Simulation summary

| Formula | Symmetry | Case | Theory | Remark | Result |
|---|---|---|---|---|---|
| CuAgHgSnS₂Se₂ | P1 | - | r2SCAN | - | ΔH_mix relative to Cu₂HgSnS₂Se₂ (P1) and Ag₂HgSnS₂Se₂ (P1) 4.761 meV atom⁻¹ |
| Nb₂Co₁₂P₇ | P-6 | neutral Co on the P site (Co_{P}) (next to 9 Co), 42-atom supercell | r2SCAN | - | D(E) averaged from about 0.4 eV below to about 0.4 eV above EF 0.495 states/eV per atom; near-EF spin polarization 4.29 %; total magnetization of the cell 18.33 Bohr magnetons; highest spin magnetic moment among all atomic sites 1.988 Bohr magnetons |
| Pt₄NiAg | P4/mmm | - | r2SCAN | - | a-axis length 2.754 angstrom; c-axis lattice parameter 11.75 angstrom; density 17.65 g/cm³; avg. NN distance rNN 2.676 angstrom; separation of the closest pair of atoms 2.598 angstrom |
| Mg₆PtAg₂ | P-3m1 | (10-10) surface, d_slab = 4.1 Å | MS-PBEl | doubtful: it includes the strain energy of another functional's geometry | surface energy σ 0.97 J/m2 |
| TiSn3S6Se2 | R-3m | Cl substituting for Se, 1 in 4 | HSE06 | doubtful: it includes the strain energy of another functional's geometry | ΔE_sub -0.53 eV |
| HfSnPt2Se8 | P-1 | - | mTASK | - | D(E) averaged from about 0.4 eV below to about 0.4 eV above EF 0.139 states/eV per atom |
| CrRh₈ | I4/mmm | - | HISS | - | D(E) averaged from about 0.2 eV below to about 0.2 eV above EF 0.575 states/eV per atom |
| WRh₂ | I4₁/amd | (001) surface, d_slab = 22.9 Å | LDA | - | computed electronic band gap 0.00 eV |
| CaAu₃Sn₃ | P2₁/m | (010) surface, d_slab = 7.0 Å | PBEsol | - | surface energy σ 0.64 J/m2 |
| HfMoN2 | P-6m2 | W substituting for Hf, 12.5% W | r2SCAN | - | a-axis length 3.607 angstrom; c-axis lattice parameter 4.430 angstrom; average bond length at the dopant site (5 nearest neighbors) 2.077 angstrom; change in cell volume per atom -0.912 % |
| MoPtNi₂ | I4/mmm | (100) surface, d_slab = 9.3 Å | PBEsol | - | work function Φ 4.97 eV |
| IrIn₈O₈ | I4/mmm | neutral interstitial C (Cᵢ), 34-atom supercell | PBEsol | - | D(E) averaged from about 0.4 eV below to about 0.4 eV above EF 0.016 states/eV per atom; total magnetization of the cell 0.000 Bohr magnetons; highest spin magnetic moment among all atomic sites 0.000 Bohr magnetons |
| SrIrZn₂ | P6₃/mmc | Zn-site Al (Al_{Zn}), sublattice concentration 1/16 | PET-OMat-S (machine-learned potential) | - | ΔE_sub -0.82 eV |
| CoNiCu₂ | P-6m2 | - | EAM (force field) | - | Hill shear modulus 63.19 GPa; E_Hill 163.5 GPa; elastic stiffness constant C11 241.0 GPa; elastic stiffness constant C12 111.0 GPa; elastic stiffness constant C13 59.55 GPa; elastic stiffness constant C33 250.7 GPa |
| HgSbAs | P3m1 | (11-20) surface, 9.9 Å film | PBEsol | - | surface energy σ 0.41 J/m2 |
| CaMg₅Ag₂ | Immm | (100) surface, d_slab = 7.2 Å | AM05 | - | work function Φ 2.72 eV |
| Y₃Sc₃In₂N₈ | R-3m | N-site C (C_{N}) (site 3 of 4), sublattice concentration 1/24 | r2SCAN | - | total magnetization of the cell 1 Bohr magnetons; highest spin magnetic moment among all atomic sites 0.480 Bohr magnetons |
| Ca3LaAl8 | R3m | neutral Ca vacancy (next to 12 Al, 1 Ca and 3 La), 48-atom cell, from the pure elements | rev-vdW-DF2 | doubtful: it includes the strain energy of another functional's geometry | E_f 1.94 eV |
| ScTaO₄ | P2₁ | (001) surface, d_slab = 10.3 Å | PBEsol | - | electron affinity χ 1.26 eV |
| YZnNiGe₂ | I-4m2 | (100) surface, d_slab = 4.0 Å | PBEsol | - | computed electronic band gap 0.00 eV |
| Hf₂TiPd₄As₄ | Pm | As-site Si (Si_{As}) (next to 2 Hf, 4 Pd and 1 Ti), sublattice concentration 1/16 | PBEsol | - | ΔE_sub 0.31 eV |
| BaV₂CoO₈ | P-3 | - | PBEsol+DMFT | - | largest long-lived d-shell local moment in the paramagnetic state 1.025 Bohr magnetons; largest unscreened (instantaneous) d-shell local moment 1.570 Bohr magnetons |
| Hg₂Al₃GaSe₄Te₄ | C2 | - | PET-OMAD-S (machine-learned potential) | - | average volume per atom 28.5 A^3/atom |
| CdSn₄Se₅ | I4/m | (100) surface, d_slab = 14.0 Å | HSE06 | - | electron affinity χ 3.70 eV |